{"compound": "BiCaI6K", "space_group": "P312", "method": "DFT (r2SCAN)", "calculated lowest direct bandgap [eV]": 3.239}
{"compound": "AlSb (aluminium antimonide)", "system": "(110)-plane biaxial strain: +0.8%", "method": "hybrid DFT (HSE06)", "calculated lowest direct bandgap [eV]": 2.050, "expt.": "unstrained AlSb (zincblende, F-43m): smallest direct gap = 2.3 eV (0 K, at zone centre)"}
{"compound": "F6Fr2GaNa", "space_group": "Fm-3m", "system": "in the Fr2NaInF6 lattice", "method": "RS-DDH+SOC", "calculated lowest direct bandgap [eV]": 9.402}
{"compound": "Cu3S5Sc3Se", "space_group": "P31m", "system": "in the Cu3Al3SeS5 lattice", "method": "hybrid DFT (HSE06)", "calculated lowest direct bandgap [eV]": 1.030}
{"compound": "Be2P4PbSn", "space_group": "I-4", "method": "DFT (r2SCAN)", "calculated lowest direct bandgap [eV]": 0.747}
{"compound": "Cl6FrRbTi", "space_group": "F-43m", "method": "DD-r2SCANH", "calculated lowest direct bandgap [eV]": 5.281}
{"compound": "AlAsPSc", "space_group": "R3m", "method": "hybrid DFT (HSE06)", "calculated lowest direct bandgap [eV]": 2.261, "harmonic average of the effective mass of holes over crystal directions [m_0]": 0.387}
{"compound": "PtS2 (platinum(IV) sulfide)", "space_group": "R-3m", "system": "(0001)-plane biaxial strain: -3.6%", "method": "evGW0@r2SCAN", "calculated lowest direct bandgap [eV]": 1.832}
{"compound": "ThOsH6", "space_group": "R-3m", "system": "+2% biaxial strain in the (10-10) plane", "method": "hybrid DFT (HSE06)", "calculated lowest direct bandgap [eV]": 3.623}
{"compound": "Cd4Po2SSe", "space_group": "I-4", "method": "sX-LDA", "calculated lowest direct bandgap [eV]": 0.362}
{"compound": "Bi2GeO5", "space_group": "Cmc2_1", "method": "LC-ωPBE", "calculated lowest direct bandgap [eV]": 8.824, "expt.": "Bi2GeO5 (orthorhombic, Cmc21): optical gap = 3.35 eV (powder, nanostructure, from absorption edge near 370 nm, nanosheet microflowers, UV-vis diffuse reflectance)"}
{"compound": "HfGeO4 (hafnium germanate)", "space_group": "Cmmm", "system": "(001)-plane biaxial strain: +1%", "method": "evGW0@r2SCAN", "calculated lowest direct bandgap [eV]": 3.849}
{"compound": "PbCd3Se2S2", "space_group": "C2", "system": "+1.5% shear strain between [001] and [010]", "method": "DFT (LDA)", "calculated lowest direct bandgap [eV]": 1.744}
{"compound": "wakefieldite (yttrium vanadate)", "system": "uniaxial [001] strain of +1.5%", "method": "DFT (LDA)", "calculated lowest direct bandgap [eV]": 2.797, "expt.": "unstrained YVO4 (I41/amd): band gap = 3.8 eV"}
{"compound": "La2MgO6Ti", "space_group": "R-3", "method": "LDA (VWN)", "calculated lowest direct bandgap [eV]": 3.278}
{"compound": "Al5C3N", "space_group": "P6_3mc", "system": "uniaxial [11-20] strain of -0.5%", "method": "r2SCAN+D3(BJ)-ATM", "calculated lowest direct bandgap [eV]": 1.913}
{"compound": "ScSrTe4Y", "space_group": "P2/m", "method": "DD-RSH-CAM", "calculated lowest direct bandgap [eV]": 1.486}
{"compound": "Cd4PbS4Se", "space_group": "R3m", "system": "in the Cd4HgS4Se lattice", "method": "r2SCAN0+SOC", "calculated lowest direct bandgap [eV]": 2.884}
{"compound": "CsCu3S2", "space_group": "C2/m", "system": "in the TlCu3S2 lattice", "method": "r2SCAN0", "calculated lowest direct bandgap [eV]": 2.878}
{"compound": "K2Se4TlV", "space_group": "I-42m", "system": "uniaxial [001] strain of +2%, laterally clamped", "method": "DD-PBE0", "calculated lowest direct bandgap [eV]": 2.461}
{"compound": "Br3PSr3", "space_group": "Pm-3m", "method": "DSH", "calculated lowest direct bandgap [eV]": 3.085}
{"compound": "AgSe2Y", "space_group": "P2/m", "method": "hybrid DFT (HSE06)", "calculated lowest direct bandgap [eV]": 2.525}
{"compound": "CaMg2S3", "space_group": "P-3m1", "method": "DFT (LDA)", "calculated lowest direct bandgap [eV]": 3.165}
{"compound": "rhombohedral LaAlO3", "space_group": "R-3c", "system": "+1.6% uniaxial strain along [0001]", "method": "HISS", "calculated lowest direct bandgap [eV]": 6.101, "expt.": "unstrained LaAlO3 (perovskite, R-3c): band gap = 5.6 eV"}
{"compound": "NbFeSb", "space_group": "F-43m", "system": "-3% biaxial strain in the (001) plane, other dimensions held", "method": "M11", "calculated lowest direct bandgap [eV]": 7.119}
{"compound": "CaCs2MgSe6Y2", "space_group": "Amm2", "method": "r2SCAN0", "calculated lowest direct bandgap [eV]": 4.459}
{"compound": "CaO4Zn3", "space_group": "Amm2", "method": "hybrid DFT (HSE06)", "calculated lowest direct bandgap [eV]": 2.841}
{"compound": "Cl4SSc4Se3", "space_group": "Fmm2", "system": "(001)-plane biaxial strain: +1%", "method": "DD-RSH-CAM", "calculated lowest direct bandgap [eV]": 3.353}
{"compound": "AlPSSi", "space_group": "P3m1", "method": "HSE06+D3(BJ)", "calculated lowest direct bandgap [eV]": 2.797}
{"compound": "Al4AsSb3", "space_group": "Amm2", "system": "under 2 GPa pressure", "method": "TASK", "calculated lowest direct bandgap [eV]": 1.627}
{"compound": "Cd2Mg2SeTe3", "space_group": "R3m", "method": "DFT-PBEsol", "calculated lowest direct bandgap [eV]": 1.065}
{"compound": "CaO4Sr", "space_group": "P2/c", "method": "hybrid DFT (HSE06)", "calculated lowest direct bandgap [eV]": 5.233}